{"formula": "AgPtO2", "sg": "C2/m", "xc": "r2SCAN", "nearest neighbours (Pt–O) [Å]": 2.01, "nearest neighbours (Ag–O) [Å]": 2.15}
{"formula": "RbPTeO5", "sg": "P-1", "xc": "r2SCAN", "nearest neighbours (P–O) [Å]": 1.49, "nearest neighbours (Te–O) [Å]": 1.89, "nearest neighbours (Rb–O) [Å]": 2.78}
{"formula": "CoNi8Ir2", "sg": "C2/m", "xc": "r2SCAN", "nearest neighbours (Ni–Ni) [Å]": 2.45, "nearest neighbours (Co–Ni) [Å]": 2.46, "nearest neighbours (Ni–Ir) [Å]": 2.49}
{"formula": "AmI2", "sg": "P2_1/c", "xc": "r²SCAN+rVV10", "nearest neighbours (Am–I) [Å]": 3.23}
{"formula": "Rb2TlNpBr6", "sg": "P2_1/c", "xc": "r²SCAN+rVV10", "nearest neighbours (Np–Br) [Å]": 2.88, "nearest neighbours (Tl–Br) [Å]": 3.22, "nearest neighbours (Rb–Br) [Å]": 3.38}
{"formula": "LaAg2GaAl", "sg": "P4/nmm", "xc": "r2SCAN", "nearest neighbours (Ag–Al) [Å]": 2.55, "nearest neighbours (Ag–Ga) [Å]": 2.63, "nearest neighbours (La–Ag) [Å]": 3.39}
{"formula": "tetragonal AgI", "xc": "r²SCAN+rVV10", "nearest neighbours (Ag–I) [Å]": 2.89}
{"formula": "ordered ScHf0.25Zr0.75", "sg": "Pmn2_1", "xc": "r2SCAN", "nearest neighbours (Hf–Zr) [Å]": 3.14, "nearest neighbours (Zr–Zr) [Å]": 3.14, "nearest neighbours (Sc–Hf) [Å]": 3.17, "nearest neighbours (Sc–Zr) [Å]": 3.18}
{"formula": "KClO3", "sg": "Pnma", "xc": "r2SCAN", "nearest neighbours (Cl–O) [Å]": 1.49, "nearest neighbours (K–O) [Å]": 2.81}
{"formula": "K6RhF12", "sg": "P-1", "xc": "r2SCAN", "nearest neighbours (Rh–F) [Å]": 1.90, "nearest neighbours (F–F) [Å]": 1.97, "nearest neighbours (K–F) [Å]": 2.48}
{"formula": "Nb6Mo3Fe", "sg": "P2_1/m", "xc": "r2SCAN", "nearest neighbours (Nb–Fe) [Å]": 2.72, "nearest neighbours (Nb–Mo) [Å]": 2.72, "nearest neighbours (Nb–Nb) [Å]": 2.77}
{"formula": "SrMn3O(PO4)3", "sg": "P21/m", "xc": "r²SCAN+U", "nearest neighbours (P–O) [Å]": 1.51, "nearest neighbours (Mn–O) [Å]": 1.89, "nearest neighbours (Sr–O) [Å]": 2.49}
{"formula": "Zr2Ir5Al", "sg": "Pbam", "xc": "r2SCAN", "nearest neighbours (Ir–Al) [Å]": 2.61, "nearest neighbours (Zr–Ir) [Å]": 2.74}
{"formula": "Ba2AuBi2", "sg": "C2/m", "xc": "r²SCAN+rVV10", "nearest neighbours (Au–Bi) [Å]": 2.81, "nearest neighbours (Ba–Bi) [Å]": 3.52}
{"formula": "Ti2WAl", "sg": "Fm-3m", "xc": "r2SCAN", "nearest neighbours (Ti–Al) [Å]": 2.74, "nearest neighbours (Ti–W) [Å]": 2.74}
{"formula": "RbNaMgBr4", "sg": "P2_1/m", "xc": "r²SCAN+rVV10", "nearest neighbours (Mg–Br) [Å]": 2.45, "nearest neighbours (Na–Br) [Å]": 2.92, "nearest neighbours (Rb–Br) [Å]": 3.30}